Computed values

DFT-r2SCAN gives substitutional W on the Si site at the C core of the basal 90° Shockley partial dislocation in silicon carbide (SiC) in P6₃mc, no. 186 (4H polytype, Burgers vector 1/3⟨1-100⟩, line along ⟨11-20⟩, glide plane (0001), core structure: glide set, with the single-period reconstruction, one defect per 12.3 Å of line) a distance from W to its nearest atom (at the core, charge 0) of 1.83 Å, a Löwdin charge of W (at the core, charge 0) of 1.16 e, a distance of its best site from the core's centre (charge 0) of 1.4 Å and an excess Voronoi volume of its best site in the clean core (charge 0) of 2.1 %.
DFT-r2SCAN gives an extra W atom in fluorosilicate glass (SiOF) with 7% F (charge +2, mean over cells' lowest sites) (remark: this method missed its lab check; the glass is a bond-switching model) a distance from W to its nearest atom of 2.16 Å.